DFT results

strained cells' stresses (r2SCAN+rVV10) predicts that Ca₂ZnP₂ (space group Cmc2₁) has a longitudinal elastic constant supplied to AMSET of 113 GPa.
strained cells' stresses (r2SCAN) gives Cd₂Sn₂AsP₃ (space group C2) a longitudinal elastic constant supplied to AMSET of 102 GPa.
strained cells' stresses (r2SCAN) predicts that Y2WO6 (space group P2/c) has a longitudinal elastic constant supplied to AMSET of 271 GPa.
strained cells' stresses (r2SCAN+rVV10) predicts that Na₃CuTe₂ (space group Pnma) (temperature: 600, bands: hse06, carriers: electrons, doping: 19) has a longitudinal elastic constant supplied to AMSET of 39 GPa.
strained cells' stresses (r2SCAN+rVV10) gives K₂GeSe₃ (space group P1̄) a longitudinal elastic constant supplied to AMSET of 30 GPa.
strained cells' stresses (r2SCAN+rVV10) predicts that SrZnOSe (space group P6₃mc) (temperature: 600, bands: hse06, carriers: holes, doping: 19) has a longitudinal elastic constant supplied to AMSET of 108 GPa.
strained cells' stresses (r2SCAN) predicts that LiCuGa₂Te₄ (space group I4̄) has a longitudinal elastic constant supplied to AMSET of 69 GPa.
strained cells' stresses (r2SCAN+U) gives SrCu₂O₂ (space group I4₁/amd) a longitudinal elastic constant supplied to AMSET of 124 GPa.
strained cells' stresses (r2SCAN) gives SrGa₂As₂ (space group P2/m) a longitudinal elastic constant supplied to AMSET of 111 GPa.
strained cells' stresses (r2SCAN) gives ordered In₀.₁₂₅Ga₀.₈₇₅As (space group F4̄3m) a longitudinal elastic constant supplied to AMSET of 128 GPa.
strained cells' stresses (r2SCAN+rVV10) predicts that BiSe₂ (space group C2/m) has a longitudinal elastic constant supplied to AMSET of 52 GPa.
strained cells' stresses (r2SCAN) predicts that BaSe₂S (space group P2₁) (temperature: 900, bands: hse06, carriers: electrons, doping: 19) has a longitudinal elastic constant supplied to AMSET of 65 GPa.
strained cells' stresses (r2SCAN+rVV10) predicts that MgSc₂Te₄ (space group Fd3̄m) has a longitudinal elastic constant supplied to AMSET of 71 GPa.
strained cells' stresses (r2SCAN+rVV10) predicts that AgMg2AlSe4 (space group I-42m) has a longitudinal elastic constant supplied to AMSET of 79 GPa.
strained cells' stresses (r2SCAN+rVV10) gives Sr-åkermanite (Sr2MgSi2O7) (space group P-421m) a longitudinal elastic constant supplied to AMSET of 164 GPa.
strained cells' stresses (r2SCAN+rVV10) predicts that Li2SnSeS2 (space group Cmc21) has a longitudinal elastic constant supplied to AMSET of 52 GPa.
strained cells' stresses (r2SCAN+rVV10) gives K2PdSe2 (space group Immm) a longitudinal elastic constant supplied to AMSET of 58 GPa.
strained cells' stresses (r2SCAN+rVV10) gives Sr₄BiNTe (space group I4mm) (temperature: 600, carriers: holes, doping: 19) a longitudinal elastic constant supplied to AMSET of 75 GPa.
strained cells' stresses (r2SCAN) gives Ga₂SiS (space group I4̄2d) (temperature: 900, bands: hse06, carriers: holes, doping: 19) a longitudinal elastic constant supplied to AMSET of 123 GPa.
strained cells' stresses (r2SCAN+rVV10) predicts that In₂Se₃ (space group Cc) has a longitudinal elastic constant supplied to AMSET of 48 GPa.
strained cells' stresses (r2SCAN+rVV10) gives BiGeTe₃ (space group P3̄1m) a longitudinal elastic constant supplied to AMSET of 41 GPa.
strained cells' stresses (r2SCAN+rVV10) predicts that TeSe (space group P1) has a longitudinal elastic constant supplied to AMSET of 41 GPa.
strained cells' stresses (r2SCAN) predicts that Li₂GeSe₃ (space group Cmc2₁) has a longitudinal elastic constant supplied to AMSET of 49 GPa.
strained cells' stresses (r2SCAN+rVV10) gives PbSc₂Te₄ (space group C2/m) a longitudinal elastic constant supplied to AMSET of 67 GPa.
strained cells' stresses (r2SCAN) gives Na2PtO2 (space group Immm) a longitudinal elastic constant supplied to AMSET of 120 GPa.
strained cells' stresses (r2SCAN) predicts that ordered InSb₀.₅P₀.₅ (space group I4̄2d) has a longitudinal elastic constant supplied to AMSET of 92 GPa.
strained cells' stresses (r2SCAN+rVV10) predicts that CuMg2AlSe4 (space group I-42m) has a longitudinal elastic constant supplied to AMSET of 90 GPa.
strained cells' stresses (r2SCAN+rVV10) gives AgZn₂GaTe₄ (space group I4̄2m) a longitudinal elastic constant supplied to AMSET of 79 GPa.
strained cells' stresses (r2SCAN+D4) predicts that rhombohedral As₂Te₃ has a longitudinal elastic constant supplied to AMSET of 59 GPa.
strained cells' stresses (r2SCAN) gives Tl₂Ag₂SnTe₄ (space group Fmm2) a longitudinal elastic constant supplied to AMSET of 42 GPa.
strained cells' stresses (r2SCAN) gives MgZnTeSe (space group Pca2₁) (temperature: 900, bands: hse06, carriers: electrons, doping: 19) a longitudinal elastic constant supplied to AMSET of 76 GPa.
strained cells' stresses (r2SCAN+rVV10) predicts that MgHg₂S₃ (space group Imm2) (temperature: 600, bands: hse06, carriers: electrons, doping: 19) has a longitudinal elastic constant supplied to AMSET of 82 GPa.